a-InGaZnO4 (cooling rate 3 K/ps), O atom (bonded to 1 In, 1 Ga and 1 Zn; 3.76 Å from the defect) at an O vacancy (charge +2; the missing O was bonded to 2 In, 1 Ga and 1 Zn; nearest metals Zn at 2.0 Å, In at 2.4 Å, Ga at 2.6 Å, In at 2.8 Å and Zn at 3.2 Å) by LAK on r²SCAN geometries (remark: such values missed their lab check; a learned potential made the glass; the sign means little, as η is near 1) -> quadrupole coupling C_Q of ¹⁷O -3.28 MHz